Calculations on I loss from SiICH3* to give SiCH3* and I* on the Si-terminated (210) facet of TiSi (axis convention b < c < a) with RPBE//rev-vdW-DF2 (remark: the top lies below the separated reactants or products) yield an activation barrier from the adsorbed reactant of 0.17 eV.
With r2SCAN+rVV10, we obtain for HfO2 (polar orthorhombic, No. 29) doped with Y and Nb on 6.25% and 6.25% of the cation sites respectively ((001) film, in-plane biaxial strain +2%, a single quasi-random Hf28Y2Nb2O64 configuration) (remark: not checked against measurements) a lattice constant a of 5.345 Å, a lattice constant b of 5.131 Å and a lattice constant c of 5.000 Å.
With PBEsol ΔSCF on r2SCAN+rVV10 geometries, we obtain for a Cl atom (bonded to Si, and to Ru of the surface; one of 2 alike) of intact adsorbed Si(nPr)Cl3 on clean (0001) surface of ruthenium (adsorbate coverage of 0.99 per nm²) (remark: its lab check passed, but had no case like this; at best metastable, as a reacted form is lower) a core-level Cl 2p3/2 binding energy (from the Fermi level, calibrated to one measured line) of 200.23 eV.
With r2SCAN+rVV10//rev-vdW-DF2, we obtain for Co/Si-terminated CoSi(100) with adsorbed SiI3CH2CHCH2 (remark: the same calculation in rev-vdW-DF2 missed its lab check on binding energies; the slab's lower magnetic state isn't used) a harmonic free energy of adsorption at 10 Pa (200 °C) of -1.07 eV, a harmonic free energy of adsorption at 10 Pa (300 °C) of -0.75 eV and a harmonic free energy of adsorption at 10 Pa (400 °C) of -0.43 eV.
With PBE0-D3(BJ)//ωB97X-D3(BJ), we obtain for the dissociative attachment of a free electron to WCl3Br (gas phase, products WCl3⁻ and Br) (remark: not checked against measurements) a thermochemical threshold energy at 0 K of 1.47 eV.
Calculations on the reaction [C5H7O2]* + MoCl5 → Cl* + [C5H7O2]MoCl4* at a full inhibitor layer of acetylacetone (enol) (bound by Hacac → C5H7O2* + ½ H2; 3.4 per nm²) on bare TiN(100) surface (1.78 nm² supercell) with r2SCAN+rVV10 (remark: not checked against measurements; other bonds change too) yield a reaction energy (from the separated reactants to the adsorbed products) of -1.49 eV.
Calculations on substitutional Zn on Ni sites at the Σ3 (112)[1-10] STGB in CsCl-structured NiAl (boundary loaded with 1.24 solute atoms per nm²) with LAK + Landauer transport (remark: the same calculation in r2SCAN missed its lab check on pure metals' clean boundaries; may not be converged) yield a specific resistance added to the clean boundary's of 0.020 fΩ m², a specific resistance of 0.326 fΩ m², a mean electron reflection probability of 25.4 % and a Landauer conductance per area of 0.7799 ×10¹⁵ S/m².
With r2SCAN+rVV10, we obtain for an isolated Mo adatom on Mo(110) with 0.25 ML of Ag substituted into the surface layer (remark: the added element's arrangement is assumed) a distance to the nearest Mo atom (at the easiest hop's saddle) of 2.22 Å, a height above the clean surface's outermost atom (at the easiest hop's saddle) of 1.65 Å, a Bader charge (at the easiest hop's saddle) of 0.18 e and a magnitude of its Hirshfeld spin moment (at the easiest hop's saddle) of 2.45 μB.
With r2SCAN ΔSCF on r2SCAN+rVV10 geometries, we obtain for a Mo atom (in F5Mo; bonded to 5 F, and to Co of the surface) of the adsorbed product of the step MoF6 → MoF5* + F* on clean (0001) surface of cobalt (adsorbate coverage of 1.19 per nm²) (remark: its lab check passed, but had no case like this; its calibration, in a metal, may not carry over; the product may have lower forms; about the mean of a spin-split line; less sure for a transition metal in a compound) a core-level Mo 3d5/2 binding energy (from the Fermi level, calibrated to one measured line) of 229.40 eV.
Calculations on an O atom (bonded to 1 In and 2 Ga; 3.95 Å from the defect) at interstitial H (charge -1; as a hydroxyl; nearest metals Ga at 2.4 Å, Zn at 2.5 Å, Zn at 2.5 Å, Zn at 2.9 Å and Ga at 3.1 Å) in low-density amorphous InGaZnO4 (5.53 g/cm³) with LAK on r2SCAN geometries (remark: such values missed their lab check; a learned potential made the glass; it may ionize in a larger cell; metals trap two of the electrons, and in HSE06 such forms are almost never as stable as charge +1; includes a lasting rearrangement of the glass) yield a quadrupole coupling C_Q of ¹⁷O of 3.72 MHz.
Calculations on an adlayer of MeCp on Al/Sc-terminated Al3Sc(111) (surface cell area 1.16 nm²) with rev-vdW-DF2 yield a work function (0.9 per nm²) of 3.98 eV, a mean Bader charge per adsorbate (0.9 per nm²) of -0.61 e, a work function (1.7 per nm²) of 3.81 eV, a mean Bader charge per adsorbate (1.7 per nm²) of -0.62 e, a work function (2.6 per nm²) of 3.74 eV and a mean Bader charge per adsorbate (2.6 per nm²) of -0.63 e.
Calculations on rutile TiO2 with 2 Al for Ti and 1 O vacancy in 8 formula units (lowest arrangement found, (110) film strained 50% of the way to the lattice of MoO2, space group Cm, the ideal rutile cell's axes a ≤ b, single domain at 0 K and fixed strain) with r2SCAN+rVV10 with PBEsol's Born charges and ε∞ (remark: this method missed its lab check; the cell is polar, so this may be a frozen ferroelectric's response; undoped rutile TiO2 comes out much too soft) yield a lowest principal static permittivity of 38.3, a middle principal static permittivity of 47.7 and a highest principal static permittivity of 96.0.
With ωB97M-V/SMD//B3LYP-D4, we obtain for F⁻-induced Si–N bond scission in Si(NHSiH3)F2-NHSiH3 (a cluster representing silicon nitride) in water (3 additional explicit water molecules, 1 M etchant, associative mechanism) (remark: this method missed its lab check; the change with temperature is unreliable; ωB97M-V's Si-N barriers are far below those from measured etch rates) a Gibbs energy barrier at 80 °C (largest rise from the reactants or any minimum reached first, even off the path) of 64.0 kJ/mol and a log10 of the Eyring rate per bond in s⁻¹ (80 °C, 1 mol/L of etchant) of 3.4.
With HSE06, we obtain for chlorine substituting for oxygen in amorphous indium gallium zinc oxide (In:Ga:Zn = 1:4:1) (O site with initial bond lengths O–Zn 1.96 and 1.98 Å, O–Ga 2.02 Å, O–In 2.17 Å, Fermi level at the CBM, chemical potentials from ½Cl2 and ½O2) (remark: a learned potential made the glass; not checked against measurements; one site in one model) a formation energy (charge +1) of 2.47 eV and a formation energy (charge -1) of 3.59 eV.
With r2SCAN+rVV10, we obtain for one triplet O2 molecule in 7 at.% F-doped silica glass (SiOF) modeled as Si36F8O68 (most favorable site in one cell, center to nearest glass atom 3.15 Å before insertion, shortest contact after insertion 3.05 Å for O–O) (remark: not checked against measurements; the glass is a bond-switching model; the search can miss sites where the gas takes an electron or reacts) a solution energy (from the free gas, negative if bound) of -0.31 eV and a zero-point correction to the solution energy of 0.02 eV.
Calculations on the gas-phase reaction CH3CH2CH2N(CH3)CH3 → CH3N(CH2)CH3 + C2H5 with a collision-limit estimate on CCSD(T)//PBE0-D3(BJ) with Lindemann falloff (remark: not checked against measurements) yield a log10 of an upper bound on the rate constant in s⁻¹ (300 °C, in 100 Pa of N2) of -9.9.